Calculated properties

- freestanding (111)-oriented ZrO₂ thin film 6 cation layers thick, cut from the ferroelectric orthorhombic Pca2_1 phase, polar axis [001], 1×2 slab with 2 OH⁻ added to the positively poled face and 2 H⁺ to the negatively poled face, 2 Zr replaced by Al and 1 O removed per 92 Å² cell, Al in the outermost cation layer of the negatively poled face: PBEsol on r2SCAN+rVV10 geometries (remark: not checked against measurements; includes a lasting rearrangement of the host) solution energy relative to corundum and monoclinic ZrO₂ 0.514 eV per Al